Computed values

DFT-PBE predicts that MgCdZnO3 (space group Cm) (-1.5% biaxial strain in the (001) plane) has a unit cell dimension a of 12.09 Å, a unit-cell edge length b of 3.341 Å, a length of lattice vector c of 8.265 Å, a ρ of 5.116 g/cm3, a mean nearest-neighbour distance of 2.023 Å and a shortest Zn nearest-neighbour distance of 1.981 Å.

DFT-PBE predicts that hafnium germanate (space group P2/c, no. 13) (remark: doubtful) has a unit cell dimension a of 4.807 Å, a unit-cell edge length b of 5.325 Å and a cell angle beta (conventional cell) of 96.73 °.